Calculated properties

- Mn9(PO4)8 in P-1, No. 2: r2SCAN+U shifted to the HSE06 gap principal refractive index at 589 nm (36° from a) 1.74, refractive index at 589 nm in a direction 24° from the b axis 1.80, index of refraction at 589 nm for light polarized 30° from the c-axis 1.86
- YRu2GaC in Cmcm, No. 63: r2SCAN meta-GGA E_f -0.47 eV per atom
- K2PmHoTe4 in P2/m: r2SCAN+rVV10 shifted to the HSE06 gap n(0) 2.51, electronic dielectric constant 6.31, real part of the complex refractive index at 589 nm 2.84, birefringence Δn at long wavelengths 0.184, 589 nm birefringence 0.344, direct absorption edge (α = 1 μm⁻¹) 2.71 eV
- TiTaAlC in P6_3mc, No. 186: r2SCAN meta-GGA elastic stiffness C11 363 GPa, elastic stiffness C12 86.6 GPa, elastic stiffness C13 100 GPa, elastic stiffness C33 306 GPa, elastic stiffness C44 143 GPa
- SrAu5Al3 in Cmcm, No. 63: r2SCAN meta-GGA ε_2^inter(3 eV) 8.5, ε_2^inter(5 eV) 5.0
- Sr2CrPuO6 in P-1: r2SCAN+U E_f -3.07 eV per atom
- Ag4Te3S8 in R-3m, No. 166: r2SCAN meta-GGA Ag 4d electron count per atom (filled states) 9.8, Ag 4d-band center vs. E_F (occupied states) -3.79 eV, Te 5s electron count per atom (filled states) 2.0, Te 5s-band center vs. E_F (occupied states) -12.02 eV, Te 5p electron count per atom (filled states) 3.0, S 3p electron count per atom (filled states) 4.7
- C16H8MnN10O4 in P2_1/c, No. 14: r2SCAN+rVV10 net magnetization 0.13 μB/atom
- Mg2RhAg2 in Cmmm, No. 65: r2SCAN meta-GGA ε_2^inter(3 eV) 8.1, ε_2^inter(5 eV) 3.7
- MgIn15Sn4 in P4/mmm, No. 123: r2SCAN meta-GGA density of states at the Fermi level 0.45 per eV per atom
- CoIr2Te6 in C2/m, No. 12: r2SCAN meta-GGA μ_0M 0.032 T, P(E_F) 13 %
- Cu5Al2Si in I4/mmm: r2SCAN meta-GGA plasma frequency ω_p 7.44 eV, rms electron group velocity at E_F 9.78 ×10⁵ m/s, electrical resistivity times electron MFP 9.26 ×10⁻¹⁶ Ω m², minimum plasma frequency 7.25 eV, max. plasma freq. 7.80 eV, ρ_0λ along the best axis 8.86 ×10⁻¹⁶ Ω m²
- BaNi2In9 in P6/mmm: r2SCAN meta-GGA NN Ni–In separation 2.52 Å, NN Ba–In separation 3.85 Å
- Zr3CuO in Cmcm, No. 63: r2SCAN meta-GGA plasma frequency ω_p 3.02 eV, rms electron group velocity at E_F 2.79 ×10⁵ m/s, electrical resistivity times electron MFP 17.1 ×10⁻¹⁶ Ω m², minimum plasma frequency 2.09 eV, max. plasma freq. 4.16 eV, ρ_0λ along the best axis 9.73 ×10⁻¹⁶ Ω m²
- Ti3GaC2 in P63/mmc: r2SCAN meta-GGA reflectance at 450 nm 49 %, reflectance at 550 nm 50 %, reflectance at 633 nm 49 %, reflectance at 650 nm 50 %
- NbPd4Cu in C2/m, No. 12: r2SCAN meta-GGA CIELAB lightness L* 80, CIE a* 2, color parameter b* -3, chroma C* 4
- FrNaFe2Cl8 in C2/m, No. 12: r2SCAN+U+rVV10 VB1–VB2 splitting in the spin channel of the VBM 0.01 eV
- K4ZnPu3O12 in Im-3m, No. 229: r2SCAN+U E_f -2.39 eV per atom
- CsMnICl2 in R-3m, No. 166: HSE06 hybrid DFT calculated E_g^dir 4.06 eV, calculated fundamental gap including spin–orbit effects 3.77 eV
- CaEuPd4Tl2 in P-6m2: r2SCAN meta-GGA density of states at the Fermi level 0.54 per eV per atom
- AgZn6Ga in R-3: r2SCAN meta-GGA EFG tensor eigenvalue V_zz for Ga 5.54 ×10²¹ V/m², quadrupole asymmetry parameter for gallium 0.01, magnitude of e²qQ/h at the Ga site 22.9 MHz, highest Ga NQR frequency 11.5 MHz
- monoclinic sodium hexafluoroferrate: r2SCAN+U ∂E_g/∂p -0.8 meV/GPa, calculated derivative of the band gap with respect to ln V 0.04 eV, calculated V(∂E_g^dir/∂V) 0.04 eV, d(log moment)/d(log volume) 0.00, bulk modulus 52.4 GPa
- LaScSn in I4/mmm, No. 139: r2SCAN meta-GGA ε_2^inter(3 eV) 10, ε_2^inter(5 eV) 9.2
- C15H10N2O2S in Cc: HSE06 hybrid DFT calculated energy gap 3.80 eV